Computed values

An O atom (bonded to 3 Ga; 2.80 Å from the defect) at an O vacancy (charge 0; the missing O was bonded to 2 Ga and 2 Zn; nearest metals Ga at 1.2 Å, Zn at 1.8 Å, Zn at 1.9 Å, Ga at 2.6 Å and Ga at 2.9 Å) in InGaZnO<sub>4</sub> (amorphous, low density, 5.53 g/cm³) was studied in HSE06 on r²SCAN geometries (remark: such values missed their lab check; a learned potential made the glass), where its oxygen-17 quadrupolar coupling C_Q equals 6.52 MHz.